| Formula | Symmetry | Method | Result |
|---|---|---|---|
| orthorhombic NiZrSnS₃ | Cmcm, No. 63 | r2SCAN+rVV10 | Ni 3d orbital occupancy per atom 8.8; normalized first moment of the occupied Ni 3d projected density of states about E_F -2.02 eV; Zr 4d orbital occupancy per atom 2.8; Sn 5s orbital occupancy per atom 1.9; normalized first moment of the occupied Sn 5s projected density of states about E_F -6.50 eV; Sn 5p orbital occupancy per atom 1.8 |
| tetragonal Rb₄IrSbCl₁₂ | P4/mmm, No. 123 | r2SCAN+rVV10 | Sb 5p orbital occupancy per atom 2.2; Cl 3p orbital occupancy per atom 5.5; normalized first moment of the occupied Cl 3p projected density of states about E_F -3.25 eV |
| cubic Ba₂PtTiO₆ | Fm3̄m, No. 225 | r²SCAN | Ba 5p orbital occupancy per atom 5.9; barium 5p band centre (filled states only, valence band top at zero) -10.73 eV; Pt 5d orbital occupancy per atom 7.6; platinum 5d band centre (filled states only, valence band top at zero) -4.09 eV; Ti 3d orbital occupancy per atom 2.1; titanium 3d band centre (filled states only, valence band top at zero) -3.75 eV |
| monoclinic Y₄SnAsSe₂ | P2/m, No. 10 | r2SCAN+rVV10 | Y 4d orbital occupancy per atom 2.0; Sn 5s orbital occupancy per atom 1.3; normalized first moment of the occupied Sn 5s projected density of states about E_F -7.58 eV; Sn 5p orbital occupancy per atom 3.2; normalized first moment of the occupied Sn 5p projected density of states about E_F -1.85 eV; As 4s orbital occupancy per atom 1.5 |
| monoclinic ordered Y₃SiTe₁.₅S₀.₅ | C2/m, No. 12 | r2SCAN+rVV10 | Y 4d orbital occupancy per atom 2.1; normalized first moment of the occupied Y 4d projected density of states about E_F -3.09 eV; Si 3p orbital occupancy per atom 3.3; normalized first moment of the occupied Si 3p projected density of states about E_F -1.89 eV; Te 5s orbital occupancy per atom 1.6; normalized first moment of the occupied Te 5s projected density of states about E_F -12.31 eV |
| cubic Ba₂RuIrGa₆ | Fm3̄m, No. 225 | r²SCAN | Ga 4s orbital occupancy per atom 1.3; normalized first moment of the occupied Ga 4s projected density of states about E_F -6.71 eV; Ga 4p orbital occupancy per atom 2.1; normalized first moment of the occupied Ga 4p projected density of states about E_F -3.18 eV |
| GaAl2N3 | Cm | r²SCAN | N 2p orbital occupancy per atom 4.5; nitrogen 2p band centre (filled states only, valence band top at zero) -2.47 eV |
| orthorhombic Mg₆Rh₅Pt | Immm, No. 71 | r²SCAN | Rh 4d orbital occupancy per atom 8.9; normalized first moment of the occupied Rh 4d projected density of states about E_F -1.74 eV; Pt 5d orbital occupancy per atom 9.4; normalized first moment of the occupied Pt 5d projected density of states about E_F -3.11 eV |
| Sr2ScPt4Sn3 | P-4m2 | r²SCAN | Sn 5p orbital occupancy per atom 3.1; normalized first moment of the occupied Sn 5p projected density of states about E_F -3.21 eV |
| orthorhombic K₂Pd₃US₆ | Fmmm, No. 69 | r²SCAN | K 3p orbital occupancy per atom 6.0; potassium 3p band centre (filled states only, valence band top at zero) -14.33 eV; Pd 4d orbital occupancy per atom 8.8; palladium 4d band centre (filled states only, valence band top at zero) -3.34 eV; U 6d orbital occupancy per atom 2.5; U 5f orbital occupancy per atom 2.8 |
| tetragonal YbCo₂Si₂ | I4/mmm, No. 139 | r²SCAN | Si 3p orbital occupancy per atom 2.9; normalized first moment of the occupied Si 3p projected density of states about E_F -3.68 eV |
| tetragonal CaPt₂GaGe | P4/nmm, No. 129 | r²SCAN | Pt 5d orbital occupancy per atom 9.0; normalized first moment of the occupied Pt 5d projected density of states about E_F -3.88 eV; Ga 4s orbital occupancy per atom 1.4; normalized first moment of the occupied Ga 4s projected density of states about E_F -6.93 eV; Ga 4p orbital occupancy per atom 2.4; normalized first moment of the occupied Ga 4p projected density of states about E_F -3.49 eV |
| triclinic Sr₄CoMn₂O₉ | P1, No. 1 | r2SCAN+U | Co 3d orbital occupancy per atom 7.2; cobalt 3d band centre (filled states only, valence band top at zero) -2.76 eV; Mn 3d orbital occupancy per atom 4.8; manganese 3d band centre (filled states only, valence band top at zero) -3.95 eV; O 2p orbital occupancy per atom 5.2; oxygen 2p band centre (filled states only, valence band top at zero) -2.45 eV |
| La2SnSe4 | C2/m | r2SCAN+rVV10 | La 5d orbital occupancy per atom 1.7; La 4f orbital occupancy per atom 0.2; lanthanum 4f band centre (filled states only, valence band top at zero) -1.53 eV; Sn 5s orbital occupancy per atom 1.9; tin 5s band centre (filled states only, valence band top at zero) -5.39 eV; Sn 5p orbital occupancy per atom 1.6 |
| trigonal Pd₇Cu₄Au | P3̄m1, No. 164 | r²SCAN | Pd 4d orbital occupancy per atom 9.4; normalized first moment of the occupied Pd 4d projected density of states about E_F -2.33 eV; Cu 3d orbital occupancy per atom 9.8; normalized first moment of the occupied Cu 3d projected density of states about E_F -1.98 eV; Au 5d orbital occupancy per atom 9.7; normalized first moment of the occupied Au 5d projected density of states about E_F -4.12 eV |
| rhombohedral In₂Sn₅ | R3̄m, No. 166 | r²SCAN | Sn 5p orbital occupancy per atom 2.3; normalized first moment of the occupied Sn 5p projected density of states about E_F -3.20 eV |
| Ca4AuInN2 | Amm2 | r²SCAN | N 2p orbital occupancy per atom 4.8; normalized first moment of the occupied N 2p projected density of states about E_F -1.59 eV |
| tetragonal LaCu₂Ga₂ | I4/mmm, No. 139 | r²SCAN | Ga 4s orbital occupancy per atom 1.2; normalized first moment of the occupied Ga 4s projected density of states about E_F -6.24 eV; Ga 4p orbital occupancy per atom 2.3; normalized first moment of the occupied Ga 4p projected density of states about E_F -2.80 eV |
| TlCrP2S7 | C2 | r²SCAN | S 3p orbital occupancy per atom 4.5; sulfur 3p band centre (filled states only, valence band top at zero) -2.56 eV |
| orthorhombic CdBeS₂ | Pmc2₁, No. 26 | r²SCAN | Cd 4d orbital occupancy per atom 10; cadmium 4d band centre (filled states only, valence band top at zero) -7.89 eV; S 3p orbital occupancy per atom 4.9; sulfur 3p band centre (filled states only, valence band top at zero) -2.60 eV |
| C19H15NO4 | P-1 | r2SCAN+rVV10 | C 2p orbital occupancy per atom 2.7; carbon 2p band centre (filled states only, valence band top at zero) -5.07 eV; H 1s orbital occupancy per atom 0.7; hydrogen 1s band centre (filled states only, valence band top at zero) -5.58 eV; O 2p orbital occupancy per atom 4.5; oxygen 2p band centre (filled states only, valence band top at zero) -3.74 eV |
| tetragonal AgCuCdSiSe₄ | I4̄, No. 82 | r²SCAN | Si 3p orbital occupancy per atom 2.2; Se 4p orbital occupancy per atom 4.8; selenium 4p band centre (filled states only, valence band top at zero) -3.38 eV |
| Ca2RhIr3Ga4 | P-4m2 | r²SCAN | Rh 4d orbital occupancy per atom 8.5; normalized first moment of the occupied Rh 4d projected density of states about E_F -2.14 eV; Ir 5d orbital occupancy per atom 8.3; normalized first moment of the occupied Ir 5d projected density of states about E_F -2.44 eV; Ga 4s orbital occupancy per atom 1.2; normalized first moment of the occupied Ga 4s projected density of states about E_F -6.93 eV |
| monoclinic Ba₈SnGe₂ | C2/m, No. 12 | r²SCAN | Ge 4s orbital occupancy per atom 1.8; normalized first moment of the occupied Ge 4s projected density of states about E_F -7.70 eV; Ge 4p orbital occupancy per atom 4.3; normalized first moment of the occupied Ge 4p projected density of states about E_F -1.53 eV |